| crystal | space group | theory | mean Bader basin volume (K) [Å³] | mean Bader basin volume (Ag) [Å³] | mean Bader basin volume (Ge) [Å³] | mean Bader basin volume (Br) [Å³] |
|---|---|---|---|---|---|---|
| monoclinic K$_{2}$AgGeBr$_{6}$ | No. 14 | r2SCAN+rVV10 | 22.2 | 18.4 | 14.6 | 36.1 |